Computed values

PBEsol predicts that AgHg2InTe4 (space group I-42m) has a theoretical gap between filled and empty levels of 0.000 eV. r2SCAN gives the (100) surface of NaCa3Bi2H (space group Immm) (4.6 Å film) a surface energy of 0.7 J/m2. PBEsol gives CdZn4Se4Te (space group R3m) a formation energy of -0.6 eV/atom. vdW-DF2 gives the (100) surface of Mg2Pd5Al (space group Pbam) (5.4 Å film) a density of states within about 0.2 eV of the Fermi level of 0.398 states/eV per atom. PBEsol gives Rh substituting for Co (12-fold site) in CrCo5As (space group P4/mmm) (1 in 20) a density of states within about 0.4 eV of the Fermi level of 1.043 states/eV per atom, a spin polarisation near the Fermi level of -17.32 %, a net spin moment of the cell of 4.125 μB and a largest spin moment on one atom of 0.744 μB. r2SCAN+rVV10 gives NbVCrCo (space group I4/mmm) (remark: doubtful: the reference from which the result counts may be unsound) an energy of mixing from V2CrCo and Nb2CrCo in the P4/mmm structure of -13.68 meV/atom. r2SCAN+D3(BJ) predicts that an O substitutional on S in Ca2SCl2 (space group R-3m) (1 in 7) has a theoretical widest gap near the Fermi level of 4.221 eV and a theoretical gap between filled and empty levels of 4.221 eV. HSE12 predicts that the (100) surface of Al6AsSb5 (space group C2) (19.3 Å film) has an ionization energy of 5.5 eV. N12 gives SrReSi (space group P4/nmm) a density of states within about 0.4 eV of the Fermi level of 0.824 states/eV per atom. PBEsol predicts that a neutral missing Ge atom in MnGeO3 (space group Cmcm) (30-atom cell, from the pure elements) (remark: not the ground state; doubtful: two programs disagree under PBEsol) has a formation energy of 1.4 eV. PBEsol gives a neutral missing Ti atom in TiRhCoZn (space group F-43m) (32-atom cell, from the pure elements) a formation energy of 4.2 eV. PBEsol gives CsK2InCl6 (space group R3) a theoretical widest gap near the Fermi level of 3.797 eV and a theoretical gap between filled and empty levels of 3.797 eV.